First-principles data

crystal & symmetry & theory & remark & result & experiment \\
\hline
ZnMoO4 & C2/c & HISS & - & theoretical Eg (direct) 4.935 eV; direction-averaged hole mass mh (harmonic mean) 1.421 m_0 & ZnMoO4 (wolframite, P2/c): band gap = 3.22 eV \\
Hg2SSe & No. 156 & DFT-r2SCAN & - & average volume per atom 27.9 Å³ per atom & - \\
Ge3Si3N8 & C2 & PET-MAD-S 1.6+D3(BJ) (machine-learned potential) & - & frequency of the lowest Γ-point optical mode (negative values denote imaginary frequencies) 182.9 1/cm & - \\
NbMo3Se7Te & P3m1 & SevenNet-l3i5 (machine-learned potential) & doubtful: it includes the strain energy of another functional's geometry & formation energy -0.65 eV per atom & - \\